Simulation summary

Sc$_{5}$Si$_{3}$ [I4/mcm, No. 140] / r²SCAN / net magnetization: 0.14 μ_B/atom
Mn2FeGe [I-4m2] / r²SCAN / net magnetization: 0.39 μ_B/atom
MoN$_{4}$Ti$_{2}$ [Cm, No. 8] / r²SCAN / net magnetization: 0.00 μ_B/atom
Co$_{4}$FeV$_{3}$ [Im$\bar{3}$m, No. 229] / r²SCAN+rVV10 / net magnetization: 1.32 μ_B/atom
CoNiScSi$_{3}$Sm$_{2}$ [Cmc2$_{1}$, No. 36] / r²SCAN (remark: 4f moments left out) / net magnetization: 0.00 μ_B/atom
FeLi$_{3}$N$_{2}$ [Pmna, No. 53] / r²SCAN / net magnetization: 0.00 μ_B/atom
WAlCN [P63mc] / r²SCAN / net magnetization: 0.00 μ_B/atom
BaCu3O4 [Cmmm] / HSE / net magnetization: 0.00 μ_B/atom
Ag$_{2}$InZn [Cmcm, No. 63] / r²SCAN+rVV10 / net magnetization: 0.00 μ_B/atom
Ta19Ir18Cu3 [Pmm2] / r²SCAN / net magnetization: 0.00 μ_B/atom
NbWO5 [C2/c] / r²SCAN+U / net magnetization: 0.00 μ_B/atom
MgN$_{3}$ScZr [Cmcm, No. 63] / r²SCAN / net magnetization: 0.00 μ_B/atom